First-principles data

Calculations on antisite Ge on the Te sublattice (Ge(Te)) in MgGeTe2 (space group R-3m, No. 166) (at the chemical potential limit most favorable to the defect) with r2SCAN+rVV10 with HSE06 band edges (remark: further charges may be stable) yield a formation energy with Fermi level in mid gap of 1.48 eV.

Calculations on a random alloy of GaN0.067P0.933 (space group P63mc, No. 186) with r2SCAN meta-GGA yield a formation energy of -0.48 eV per atom.

Calculations on a (10-1)-oriented surface of BaMoF6 (space group P-1, No. 2) (F termination above F, F and BaMo) with r2SCAN+U yield a surface energy of 0.26 J/m².

Calculations on substitutional Be adjacent to a C interstitial (Be(C)–C(i)) in carbon (space group Fd-3m, No. 227) with HSE06 hybrid DFT yield a binding energy (positive if they attract) (Be_C(-2) + C_i(0) → Be_C–C_i(-2)) of 0.85 eV.

With r2SCAN meta-GGA, we obtain for a (102)-oriented surface of strontium zinc oxide (space group Pnma, No. 62) (O termination above ZnO, Zn and O, from the bulk band edges) an electron affinity of 2.81 eV.

With r2SCAN with HSE06 band edges, we obtain for Mo at an interstitial site (Mo(i)) in rhombohedral yttrium oxyfluoride (remark: further charges may be stable) a unpaired electrons (charge 0) of 0.00.

Calculations on the (101) surface of stannite Cu2HgSiTe4 (space group I-42m) (ending in half a plane of Hg over Te, from the bulk band edges) with r2SCAN+rVV10 yield an ionization potential of 4.51 eV.

Calculations on a (001)-oriented surface of RbNb4Br11 (space group Pmma, No. 51) (half a plane of Rb termination above Br, from the bulk band edges) with HSE06 hybrid DFT yield an electron affinity of 3.61 eV.

With r2SCAN+rVV10 with HSE06 band edges, we obtain for an O-on-P substitution (O(P)) in Ba2In5P5 (space group Pnma, No. 62) (4c site (0.38, 0.25, 0.51)) a transition level above valence band (+1/-1) of 0.38 eV and a transition level below conduction band (+1/-1) of 0.48 eV.

Calculations on 4H-tin disulfide (space group P63mc, No. 186) with r2SCAN+rVV10 yield a formation energy of -0.52 eV per atom. As measured, SnS2 (P-3m1) has a formation enthalpy of -167 kJ/mol (298 K).

Calculations on a (33-1)-oriented surface of MgBe2S3 (space group Cc, No. 9) (S termination above MgBe2S, from the bulk band edges) with HSE06 hybrid DFT yield an ionization potential of 7.03 eV.

With HSE06 hybrid DFT, we obtain for a (001)-oriented surface of ZnInGaTeSe3 (space group P1, No. 1) (half a plane of Ga termination above Te, from the bulk band edges) an ionization potential of 5.82 eV.

With r2SCAN+U, we obtain for β-cobalt tetraborate a net magnetic moment of 0.00 μB per atom.

Calculations on a Te vacancy (V(Te)) in lanthanum oxytelluride (space group I4/mmm, No. 139) with r2SCAN with HSE06 band edges (remark: further charges may be stable) yield an emission width at 300 K (hole capture at charge +1) of 0.36 eV.

Calculations on the (0001) surface of Ca5Sb3 (space group P63/mcm) (ending in half a plane of Ca over Ca3Sb3) with r2SCAN+rVV10 yield a surface energy of 0.64 J/m².

With r2SCAN meta-GGA, we obtain for a random alloy of Ni0.25Cr0.75B (space group Cmcm, No. 63) a formation energy of -0.33 eV per atom.

Calculations on N on O's site in MgCoBO4 (space group Pnma) (site 4c at 0.42 0.25 0.25, in the growth that favours it most) with r2SCAN with HSE06 band edges yield a formation energy with Fermi level at valence band top (charge +1) of 1.98 eV, a formation energy with Fermi level at valence band top (charge 0) of 3.25 eV and a formation energy with Fermi level at valence band top (charge -1) of 6.13 eV.

Calculations on a (0001)-oriented surface of Zr3ON (space group R-3, No. 148) (O termination above 3 Zr) with r2SCAN meta-GGA yield a work function of 4.15 eV.

With r2SCAN meta-GGA, we obtain for a (100)-oriented surface of AlCr4Se8 (space group F-43m, No. 216) (2 Se termination above Cr2Se2) a tensile surface stress averaged over directions of 0.9 N/m.

Calculations on an Y-on-Sr substitution (Y(Sr)) in strontium nitrate (space group Pa-3, No. 205) with DD-RSH-CAM yield a transition level above valence band (+1/0) of 6.04 eV, a transition level below conduction band (+1/0) of 3.22 eV, a transition level above valence band (0/-1) of 7.66 eV and a transition level below conduction band (0/-1) of 1.61 eV.

Calculations on the (112) surface of SrIn4 (space group I4/mmm) (ending in In over SrIn2) with r2SCAN meta-GGA yield a tensile surface stress averaged over directions of 1.7 N/m.

With r2SCAN meta-GGA, we obtain for a self-trapped hole in RbC4N5 (space group P21/c, No. 14) a trapping energy of 0.57 eV, a level above valence band of 1.53 eV, a distortion energy of 0.96 eV and a hopping barrier of 0.22 eV.

With r2SCAN with HSE06 band edges, we obtain for a Cl-on-S substitution (Cl(S)) in Sr3B2S6 (space group C2/c, No. 15) (Wyckoff site 8f, x = 0.22, y = 0.31, z = 0.78) a zero phonon line (hole capture at charge 0) of 2.20 eV, a relaxation energy (hole capture at charge 0) of 1.07 eV, a mean phonon energy (hole capture at charge 0) of 50 meV, a lower bound on the Huang Rhys factor (hole capture at charge 0) of 21.2, a classical barrier to nonradiative capture (hole capture at charge 0) of 0.30 eV and an emission peak if radiative (hole capture at charge 0) of 1.13 eV.

Calculations on P on S's site in Rb2Ag4S3 (space group C2/m) (site 4i at 0.03 0 0.77) with r2SCAN with HSE06 band edges yield a transition level above valence band (0/-1) of 0.16 eV and a transition level below conduction band (0/-1) of 0.78 eV.